crystal, system, method, remark, result
Y-doped monoclinic HfO₂ (P21/c) with Y on 6.25% of cation sites and charge-compensating vacancies on 1.56% of O sites, "zero external stress, random alloy modelled by one Hf₃₀Y₂O₆₃ SQS", r²SCAN, -, mean static permittivity (at fixed strain) 17.5; lowest principal static permittivity (at fixed strain) 14.7; middle principal static permittivity (at fixed strain) 18.2; highest principal static permittivity (at fixed strain) 19.6
"amorphous mixed oxide of indium, gallium and zinc in the atomic proportions 1:3:2", "Ga atom (with a share of the trapped electrons; neighbours O at 1.82, 1.86 and 1.90 Å; nearest metal In at 2.60 Å; 3.54 Å from the defect) at an O vacancy holding one H (charge -1; as H on metal; the missing O was bonded to 1 In, 1 Ga and 1 Zn; nearest metals Zn at 1.8 Å, In at 2.3 Å, Ga at 2.8 Å, Zn at 3.2 Å and Ga at 3.5 Å)", LAK ΔSCF on r²SCAN geometries, "not checked against measurements; a learned potential made the glass; metals trap two of the electrons, and in HSE06 such forms are almost never as stable as charge +1; includes a lasting rearrangement of the glass; without the cell's charged background, about 0.2 eV higher per unit of positive charge", core-level Ga 2p binding-energy shift (relative to its element's mean in the defect-free film) -0.47 eV